Formula & Case & Theory & Remark & Result \\
\hline
the reaction Ru(acac)2(CO)* → Ru(acac)(CO)* + acac* on Ru(0001) & acac: acetylacetonate & optB88-vdW//rev-vdW-DF2 & the same calculation in rev-vdW-DF2 missed its lab check & activation energy from the adsorbed reactant 0.45 eV \\
CH2NH* → CH2* + NH* on Si-terminated RhSi(011) (MnP-type, b < a < c) & - & optB88-vdW//rev-vdW-DF2 & the same calculation in rev-vdW-DF2 missed its lab check & activation energy from the adsorbed reactant 1.50 eV; transition-state energy relative to the gas-phase reactant 0.03 eV \\
CH2CHCHCH2* dissociation to CH2CHCHCH* + H* on the TiN(100) surface exposing both N and Ti & - & rev-vdW-DF2 & this method missed its lab check & activation energy from the adsorbed reactant 1.93 eV; transition-state energy relative to the gas-phase reactant 0.83 eV \\
breakdown of CNH2 already adsorbed on nickel (111) into NH2* and adsorbed C & - & r2SCAN+rVV10//rev-vdW-DF2 & the same calculation in rev-vdW-DF2 missed its lab check & activation energy from the adsorbed reactant 1.86 eV \\
CH2CHCH* → CHCHCH* + H* on the Si-terminated (10-11) surface of hexagonal MoSi2 & - & RPBE//rev-vdW-DF2 & - & activation energy from the adsorbed reactant 0.74 eV \\
Mo–(CH3)3CN bond cleavage in adsorbed Mo((CH3)3CN) on Mo(321), with both fragments staying adsorbed & - & RPBE//rev-vdW-DF2 & - & activation energy from the adsorbed reactant 0.63 eV \\
CH2OH(a) → CHOH(a) + H(a) on the Rh(111) facet & - & rev-vdW-DF2 & this method missed its lab check & activation energy from the adsorbed reactant 0.37 eV \\
loss of one Cl atom from adsorbed SiCl2 to the surface, forming SiCl* and Cl*, on Si-terminated TaSi2(10-12) & - & r2SCAN+rVV10//rev-vdW-DF2 & the same calculation in rev-vdW-DF2 missed its lab check; the saddle is mainly another motion than the bond's breaking & activation energy from the adsorbed reactant 0.26 eV; transition-state energy relative to the gas-phase reactant -2.05 eV \\
the reaction SiI2N(C(CH3)(NCH3))(CH3)* → Me-amd* + SiI2* on Si-terminated NiSi2(111) & Me-amd: N,N'-dimethylacetamidinate & optB88-vdW//rev-vdW-DF2 & the same calculation in rev-vdW-DF2 missed its lab check; a reactant or product has no intact minimum & activation energy from the adsorbed reactant 0.65 eV \\
TiI* dissociation to Ti* + I* at the Si/Ti-terminated Ti5Si3(0001) surface & - & r2SCAN+rVV10//rev-vdW-DF2 & the same calculation in rev-vdW-DF2 missed its lab check; run without spin, with rev-vdW-DF2's change with spin added; the saddle has no imaginary mode on a rigid slab & activation energy from the adsorbed reactant 0.12 eV \\
SiBr2I2(a) → SiBr2I(a) + I(a) on the Si-terminated (111) face of TiSi2, Strukturbericht C54 & - & RPBE//rev-vdW-DF2 & the reactant is unbound in this method, so this means little & activation energy from the adsorbed reactant 0.31 eV \\
CH3C(O)CHC(CH2)O* dissociation to CH3CCHC(CH2)O* and O* on the Co/Si-terminated CoSi(100) surface with 15.4 preadsorbed Si atoms per nm² & cell cross-section 1.17 nm^2 & r2SCAN+rVV10//rev-vdW-DF2 & the same calculation in rev-vdW-DF2 missed its lab check on clean surfaces' barriers; the surface itself rearranges; an adsorbed state may be short-lived; the layer rearranges into a higher form than its reference, and a lower one may exist; the slab's lower magnetic state isn't used & activation energy from the adsorbed reactant 0.29 eV \\